Compound & Case & Method & Remark & Incorporation energy (negative if favorable) [eV] \\
\hline
clean (110) face of GaAs & reaction Zn (adatom) + Ga (top layer) → Zn (top layer) + Ga (adatom) (incorporation of an adatom), surface cell area 1.35 nm² & RPBE//r2SCAN+rVV10 & not checked against measurements & -0.19 \\
2×1-reconstructed clean Si(001) surface at −3.0% biaxial in-plane strain & reaction N (adatom) + Si (top layer) → N (top layer) + Si (adatom) (incorporation of an adatom), surface cell area 2.22 nm² & HSE06-D3(BJ)//r2SCAN+rVV10 & not checked against measurements & -0.88 \\